Simulation summary

## cubic zirconium(II) oxide
DFT (r2SCAN) results
remark: doubtful
mean magnitude of the group velocity on the Fermi surface: 6.793 10⁵ m/s

## cubic In3Y (Pm-3m, #221), at 10 GPa
DFT-PBEsol results
remark: doubtful
mean magnitude of the group velocity on the Fermi surface: 6.604 10⁵ m/s

## hexagonal NaSb (P63/mmc, #194), initialized in the wurtzite phase
DFT-PBEsol results
remark: doubtful
mean magnitude of the group velocity on the Fermi surface: 3.484 10⁵ m/s

## hexagonal ordered Si0.5Ge0.5 (P63/mmc, #194)
DFT (LDA) results
mean magnitude of the group velocity on the Fermi surface: 11.80 10⁵ m/s
relative total energy (R-3m phase taken as zero): 273.4 meV atom⁻¹

## hexagonal VAs (vanadium monoarsenide) (P63/mmc, #194)
WC results
remark: doubtful
mean magnitude of the group velocity on the Fermi surface: 2.066 10⁵ m/s

## δ-titanium(II) hydride
DFT-PBEsol results
mean magnitude of the group velocity on the Fermi surface: 1.943 10⁵ m/s

## orthorhombic ordered W0.5Mo0.5Ni (Pmm2, #25), +1.6% biaxial strain parallel to (100), zero out-of-plane strain
DFT-PBEsol results
remark: doubtful
mean magnitude of the group velocity on the Fermi surface: 3.184 10⁵ m/s

## hexagonal In2NP (P-6m2, #187)
DFT (LDA) results
mean magnitude of the group velocity on the Fermi surface: 2.477 10⁵ m/s

## rhombohedral NiAgPCl (R3m, #160)
DFT (r2SCAN) results
mean magnitude of the group velocity on the Fermi surface: 2.283 10⁵ m/s

## rhombohedral PbBeSTe (R3m, #160), uniaxially strained by -2.4% along [11-20]
vdW-DF-cx results
mean magnitude of the group velocity on the Fermi surface: 11.13 10⁵ m/s

## HfMoP2 (Imm2), -2.4% uniaxial strain along [001]
LDA (VWN) results
mean magnitude of the group velocity on the Fermi surface: 3.050 10⁵ m/s

## hcp rhenium, ε_biax = +1.5% in the (0001) plane
DFT (LDA) results
remark: doubtful
mean magnitude of the group velocity on the Fermi surface: 4.806 10⁵ m/s

## cubic AlZn (Fd-3m, #227)
WC results
mean magnitude of the group velocity on the Fermi surface: 13.49 10⁵ m/s

## tetragonal AgCuCoTi (P4mm, #99)
DFT-PBEsol results
remark: doubtful
mean magnitude of the group velocity on the Fermi surface: 2.316 10⁵ m/s

## cubic Mn2ReSi (Fm-3m, #225)
DFT (LDA) results
mean magnitude of the group velocity on the Fermi surface: 2.683 10⁵ m/s

## cubic Pd3Au (Pm-3m, #221), lattice fixed to that of AuCu3
DFT-PBE results
mean magnitude of the group velocity on the Fermi surface: 3.310 10⁵ m/s